[r²SCAN] low-density amorphous InGaZnO₄ (5.53 g/cm³), Ga atom (bonded to 5 O; 3.76 Å from the defect) at an O vacancy (charge +2; the missing O was bonded to 2 Ga and 1 Zn; nearest metals Ga at 1.8 Å, Zn at 2.0 Å, Ga at 2.1 Å, Ga at 3.3 Å and Ga at 3.7 Å) (remark: not checked against measurements; a learned potential made the glass; without the cell's charged background, about 0.2 eV higher per unit of positive charge; with the core hole its sign may differ): Ga 1s XPS binding energy shift (initial-state approximation) referenced to the mean of all Ga sites in the defect-free film = 0.38 eV, Ga 1s binding energy shift without final-state effects, relative to the same atom in the absence of the defect = 0.48 eV